Calculated properties

When ordered Al0.8Ga0.2P [I-4, no. 82] (in the unit cell of Al4GaAs5) is calculated with PET-MAD-S 1.6 (machine-learned potential), the bulk modulus K is 52 GPa.

We ran DFT-PBEsol on Mg6SeTe5 [C2/m, no. 12] and found that its bulk modulus K is 52 GPa.

When CaIrS6Sr2 [P21/c, no. 14] is calculated with DFT-PBEsol, the bulk modulus K is 56 GPa.

We ran PET-MAD-S 1.6 (machine-learned potential) on CsRbCa2Bi2 [P4mm] and found that its bulk modulus K is 16 GPa.

When Ag5Sc [C2/m, no. 12] is calculated with DFT-PBEsol, the bulk modulus K is 110 GPa.

We ran DFT-PBEsol on Cu2InNi2Sn [P-6m2, no. 187] and found that its bulk modulus K is 143 GPa.

We ran DFT-r2SCAN on CuN2Zr [P3m1, no. 156] and found that its bulk modulus K is 193 GPa.

We ran PET-OMat-S (machine-learned potential) on CsO4Rb2Tc [I-4, no. 82] and found that its bulk modulus K is 27 GPa.

When Nb2TiMo [P4/mmm] is calculated with DFT-r2SCAN, the bulk modulus K is 169 GPa.

When Ag2RbSe2Tl [P-3m1, no. 164] is calculated with DFT-r2SCAN, the bulk modulus K is 35 GPa.

When FePd [R-3m, no. 166] is calculated with EAM (force field), the bulk modulus K is 172 GPa.

When Au5Cu4Pd [Cmmm, no. 65] is calculated with PET-OMat-S (machine-learned potential), the bulk modulus K is 141 GPa.